DFT results

compound	symmetry	theory	shear modulus [GPa]	Young's modulus E [GPa]	Poisson coefficient	density ρ [g/cc]	K [GPa]	universal anisotropy index (5G_V/GR + KV/KR − 6)
La2MgNi3Ga4	P-4m2, tetragonal	r²SCAN	29.9	80.6	0.35	6.77	89.9	0.87
Ca2CrRuO6	C2/m	r2SCAN+U	78.8	207	0.31	4.93	184	0.90
C9H12ClN	P-1, triclinic	r2SCAN+rVV10	4.8	12.8	0.33	1.29	12.2	2.4
LiGe2N3	Cmc21	r²SCAN	94.6	230	0.22	4.86	135	0.13